First-principles data

Bi1 Cd1 F1 Sr1 in P4/nmm by r2SCAN+rVV10 -> hole mass (in the ab plane) 0.26 m_e, hole mass (along c) 17 m_e
Lu1 O9 Ta3 in Pnma by r2SCAN -> hole mass (along c) 2.1 m_e, hole mass (along a) 2.5 m_e, hole mass (along b) 2.9 m_e